Task: estimate the r2SCAN+rVV10 result for Al adatom on free-standing 1L 1H-MoSe2 with one top-face Se atom exchanged for O (at the transition state for passing through).
Answer: z − z_mid, with z_mid the mid-plane of the sheet -0.77 Å, Q_B(Al) 2.09 e, Hirshfeld moment on Al 0.07 μ_B, total spin moment M_tot 1 μ_B, nearest-neighbor Al–Se distance 2.23 Å and nearest-neighbor Al–Mo distance 2.46 Å

Task: estimate the r2SCAN+rVV10 result for one Cs atom on free-standing monolayer 1H-MoS2 with two neighbouring S vacancies in the upper face (at the transition state for passing through).
Answer: z − z_mid, with z_mid the mid-plane of the sheet -0.90 Å, Q_B(Cs) 0.60 e, Hirshfeld moment on Cs 0.05 μ_B, total spin moment M_tot 1 μ_B, nearest-neighbor Cs–Mo distance 2.64 Å and nearest-neighbor Cs–S distance 2.66 Å

Task: estimate the r2SCAN+rVV10 result for single Au atom on free-standing ML h-BN with an B-rich 5-7 tilt grain boundary (B-B bonds, misorientation 21.8°) (where it lands from above) (remark: this method missed its lab check).
Answer: z − z_mid, with z_mid the mid-plane of the sheet 2.28 Å

Q: What does r2SCAN+rVV10 give for Fe adatom on free-standing 1L 1H-WS2 with one top-face S atom exchanged for O (where it lands from above) (remark: this method missed its lab check)?
A: The z − z_mid, with z_mid the mid-plane of the sheet is 2.64 Å.

Task: estimate the r2SCAN+rVV10 result for one Na atom on free-standing monolayer 1H-MoS2 with one S vacancy in the upper face, at 4% biaxial tension (where it lands from above) (remark: this method missed its lab check).
Answer: z − z_mid, with z_mid the mid-plane of the sheet 2.70 Å

Task: estimate the r2SCAN+rVV10 result for one Ag atom on free-standing monolayer h-BN with a 21.8° tilt boundary of pentagons and heptagons, with B-B bonds (where it lands from above) (remark: this method missed its lab check).
Answer: z − z_mid, with z_mid the mid-plane of the sheet 2.43 Å

Q: What does r2SCAN+rVV10 give for single W atom on free-standing monolayer 1H-MoSe2 with a V_MoSe3 vacancy complex (one Mo and three neighbouring Se, cut from the upper face) (at the transition state for passing through)?
A: The z − z_mid, with z_mid the mid-plane of the sheet is -1.25 Å, the Q_B(W) is 0.81 e, the Hirshfeld moment on W is 0.67 μ_B, the total spin moment M_tot is 2 μ_B, the nearest-neighbor W–Se distance is 2.38 Å and the nearest-neighbor W–Mo distance is 2.52 Å.

Q: What does r2SCAN+rVV10 give for Hf adatom on free-standing 1L 1H-MoS2 with one top-face S atom exchanged for O (at the transition state for passing through)?
A: The z − z_mid, with z_mid the mid-plane of the sheet is 0.55 Å, the Q_B(Hf) is 1.94 e, the Hirshfeld moment on Hf is 0.00 μ_B, the total spin moment M_tot is 0 μ_B, the nearest-neighbor Hf–O distance is 1.93 Å and the nearest-neighbor Hf–S distance is 2.45 Å.

Task: estimate the rev-vdW-DF2 result for one Ga atom on free-standing monolayer 1H-NbS2 with one S vacancy in the upper face (where it lands from below) (remark: the same calculation in r2SCAN+rVV10 missed its lab check).
Answer: z − z_mid, with z_mid the mid-plane of the sheet -3.37 Å

Task: estimate the r2SCAN+rVV10 result for one lithium atom on an unsupported 1T-phase PtS2 monolayer with one sulfur vacancy on the upper side (where it lands from below) (remark: this method missed its lab check).
Answer: z − z_mid, with z_mid the mid-plane of the sheet -2.56 Å

Task: estimate the r2SCAN+rVV10 result for single Fe atom on suspended single-layer GaSe with one V_Se in the top face (at the transition state for passing through).
Answer: z − z_mid, with z_mid the mid-plane of the sheet -1.31 Å, Q_B(Fe) 0.46 e, Hirshfeld moment on Fe 2.40 μ_B, total spin moment M_tot 2 μ_B, nearest-neighbor Fe–Ga distance 2.35 Å and nearest-neighbor Fe–Se distance 2.50 Å

Task: estimate the r2SCAN+rVV10 result for single Co atom on free-standing monolayer 1H-MoSe2 with a V_MoSe3 vacancy complex (one Mo and three neighbouring Se, cut from the upper face) (where it lands from above) (remark: this method missed its lab check).
Answer: z − z_mid, with z_mid the mid-plane of the sheet 0.26 Å

Q: What does r2SCAN+rVV10 give for one Ru atom on free-standing monolayer 1H-MoSe2 with one Se vacancy in the upper face (at the transition state for passing through)?
A: The z − z_mid, with z_mid the mid-plane of the sheet is -0.93 Å, the Q_B(Ru) is -0.03 e, the Hirshfeld moment on Ru is 0.37 μ_B, the total spin moment M_tot is 0 μ_B, the nearest-neighbor Ru–Mo distance is 2.15 Å and the nearest-neighbor Ru–Se distance is 2.36 Å.

Q: What does rev-vdW-DF2 give for single Mo atom on S-deficient freestanding monolayer 1H-NbS2, one S atom removed from the top surface (where it lands from above) (remark: the same calculation in r2SCAN+rVV10 missed its lab check)?
A: The z − z_mid, with z_mid the mid-plane of the sheet is 1.87 Å.

Q: What does r2SCAN+rVV10 give for one magnesium atom on an unsupported 1T-phase TiS2 monolayer with one sulfur vacancy on the upper side (where it lands from below) (remark: this method missed its lab check)?
A: The z − z_mid, with z_mid the mid-plane of the sheet is -2.53 Å.

Task: estimate the rev-vdW-DF2 result for single Co atom on S-deficient freestanding monolayer 1H-NbS2, one S atom removed from the top surface (where it lands from above) (remark: the same calculation in r2SCAN+rVV10 missed its lab check).
Answer: z − z_mid, with z_mid the mid-plane of the sheet 1.70 Å

Task: estimate the r2SCAN+rVV10 result for one sodium atom on an unsupported 1T-phase ZrS2 monolayer with one sulfur vacancy on the upper side (at the transition state for passing through).
Answer: z − z_mid, with z_mid the mid-plane of the sheet 1.50 Å, Q_B(Na) 0.87 e, Hirshfeld moment on Na 0.00 μ_B, total spin moment M_tot 1 μ_B, nearest-neighbor Na–S distance 2.79 Å and nearest-neighbor Na–Zr distance 3.27 Å

Task: estimate the r2SCAN+rVV10 result for one Mo atom on free-standing monolayer 1H-MoS2 with a vacancy of one Mo and three of its S neighbours (cut from the upper face) (where it lands from above) (remark: this method missed its lab check).
Answer: z − z_mid, with z_mid the mid-plane of the sheet 0.24 Å

Q: What does r2SCAN+rVV10 give for one zinc atom on an unsupported 1T-phase HfS2 monolayer with one sulfur vacancy on the upper side (where it lands from below) (remark: this method missed its lab check)?
A: The z − z_mid, with z_mid the mid-plane of the sheet is -4.24 Å.

Q: What does rev-vdW-DF2 give for one Al atom on free-standing monolayer 1H-TaS2 with one S vacancy in the upper face (where it lands from below) (remark: the same calculation in r2SCAN+rVV10 missed its lab check)?
A: The z − z_mid, with z_mid the mid-plane of the sheet is -3.17 Å.

Task: estimate the r2SCAN+rVV10 result for one Mg atom on free-standing monolayer 1T-HfS2 with one S vacancy in the upper face (at the transition state for passing through).
Answer: z − z_mid, with z_mid the mid-plane of the sheet 0.65 Å, Q_B(Mg) 1.65 e, nearest-neighbor Mg–S distance 2.32 Å, nearest-neighbor Mg–Hf distance 2.94 Å and ΔE_def(sheet) 4.04 eV

Q: What does r2SCAN+rVV10 give for Cr adatom on free-standing 1L 1H-WS2 with one top-face S atom exchanged for O (where it lands from below) (remark: this method missed its lab check)?
A: The z − z_mid, with z_mid the mid-plane of the sheet is -3.24 Å.

Task: estimate the r2SCAN+rVV10 result for single Rh atom on free-standing ML h-BN with an B-rich 5-7 tilt grain boundary (B-B bonds, misorientation 21.8°) (at the transition state for passing through).
Answer: z − z_mid, with z_mid the mid-plane of the sheet 0.34 Å, Q_B(Rh) -0.14 e, Hirshfeld moment on Rh 0.59 μ_B, total spin moment M_tot 1 μ_B, nearest-neighbor Rh–N distance 1.91 Å and nearest-neighbor Rh–B distance 1.95 Å

Task: estimate the r2SCAN+rVV10 result for single Na atom on free-standing monolayer 1H-MoSe2 with a V_MoSe3 vacancy complex (one Mo and three neighbouring Se, cut from the upper face) (where it lands from below) (remark: this method missed its lab check).
Answer: z − z_mid, with z_mid the mid-plane of the sheet -2.75 Å